Simulation summary

When the (210) facet of ordered MgTe₀.₇₅Se₀.₂₅ (space group Pmn2₁) is calculated with r2SCAN+rVV10, the surface energy is 0.46 J/m².
We ran r2SCAN on the (010) facet of ThRe₂Al₁₀ intermetallic (space group Cmcm) and found that its work function is 4.40 eV.
When Rb₂AgPS₄ (space group P1̄) (element: S) is calculated with the Bethe-Salpeter equation for an X-ray absorption spectrum (on r2SCAN's bands) (remark: at one of S's 4 sites), the cross-section at the first peak of the S K edge by the Bethe-Salpeter equation is 0.26 Mb.
We ran r2SCAN on the (001) facet of Hf₃C₂O (space group C2/m) and found that its surface energy is 2.02 J/m².
When the tin selenide SnSe₂ (space group I4̄2d) is calculated with HSE06+D3, the calculated band gap is 1.96 eV. Experimentally, SnSe2 (P-3m1) has a band gap of 1.03 eV.
When AuAsS (space group Pca2₁) is calculated with HSE06+D3, the calculated band gap is 0.62 eV.
When the (01-18) surface of TaNb2C2 (space group R-3m) is calculated with r2SCAN, the surface energy is 2.39 J/m².
When Ca10(PO4)6S (space group P-3) is calculated with r2SCAN, the formation energy is -3.12 eV per atom.
We ran r2SCAN+rVV10, from the elastic constants on Ga5As3Te3 (space group Pmm2) and found that its longitudinal sound speed of a polycrystal is 4.17 km/s, its shear sound speed of a polycrystal is 2.44 km/s and its Debye temperature from the elastic constants is 269 K.
When Zr6O2N (space group Pnnm) is calculated with r2SCAN, the formation energy is -1.76 eV per atom.
When the palladium indium selenide Pd₅InSe₂ (space group I4/mmm) is calculated with r2SCAN+rVV10, the volume is 18.1 Å³ per atom.
When Co3Ni8 (space group C2/m) is calculated with r2SCAN, the density is 9.25 g/cm³, the energy above competing phases is 10 meV/atom, the cohesive energy is 4.65 eV/atom and the states at Fermi level is 0.83 per eV per atom.
We ran r2SCAN on YAG (Y₃Al₅O₁₂) (space group Ia3̄d) and found that its density is 4.55 g/cm³, its energy above competing phases is -21 meV/atom and its cohesive energy is 6.80 eV/atom. In experiments on it, the density is 4.56 g/cm³ (298 K, Ce-activated).
We ran r2SCAN on Ga2GeTe (space group I-42d) and found that its lattice thermal conductivity in its best direction at 300 K by the Boltzmann equation in r2SCAN is 10.12 W/(m K).
We ran r2SCAN on the (100) surface of Rh4Zn3Sb (space group I4/mmm) and found that its work function is 4.72 eV.
When the yttrium tin selenide Y₂SnSe (space group I4₁/amd) is calculated with r2SCAN+rVV10, harmonic, the root-mean-square displacement of Sn along one axis at 298 K by r2SCAN with dispersion forces is 0.0812 Å.